Within ωB97X-D3(BJ), the post-reactive complex for Ta(CH3)3I2 + Al(CH3)3 → Ta(CH3)4I + Al(CH3)2I (ligand exchange, gas phase) (total electron spin 0) is found to have a d(Al–I) for the bond formed by the reaction of 2.62 Å and a MBO(Al–I) for the bond formed during the reaction of 0.64.